DFT results

interstitial C at the asymmetric 22° grain boundary (10 -9 -1 7)/(5 -11 6 7) in hcp Ru (site ranked 74 of 101 from the most stable by a learned potential, 0.84 solute atoms per nm²) was studied in r2SCAN (remark: not checked against measurements), where its segregation energy from its most stable site in bulk Ru (negative if bound) equals -0.39 eV.